DFT results

compound & symmetry & method & remark & highest optical phonon frequency at Γ [cm^-1] \\
\hline
HgSnSTe & C2/m & r2SCAN & without LO-TO splitting & 165 \\
Ba3HfZrTiO9 & P3m1 & r2SCAN & without LO-TO splitting & 789 \\
TlPd5As & P4/mmm & PET-OMat-S (machine-learned potential) & without LO-TO splitting & 222 \\
barium metaniobate (BaNb2O6) & C2/m & SevenNet-l3i5 (machine-learned potential) & without LO-TO splitting & 820 \\
BaMgAsBr & P4/nmm & PET-MAD-S 1.6 (machine-learned potential) & without LO-TO splitting & 278 \\
Pt3Ag & Cmmm & LDA & without LO-TO splitting & 227 \\
Ga4Al2BSb7 & R3m & PBEsol & without LO-TO splitting & 541 \\
Heusler YCu2In & Fm-3m & PBEsol & without LO-TO splitting & 192 \\
Pb4SSe2Te & P-4m2 & PBEsol & without LO-TO splitting & 191 \\
Ga4AlAs2Sb3 & Imm2 & PBEsol & without LO-TO splitting & 337 \\
V5Cr & P4/mmm & HSE06 & without LO-TO splitting & 288 \\
NaCaLaBr6 & P3 & PBEsol & without LO-TO splitting & 147 \\